Au1 Pd1 Pt1 Ta1 (I-4m2, tetragonal) by SevenNet-0 (machine-learned potential) (remark: without LO-TO splitting) => top optical phonon 166 cm-1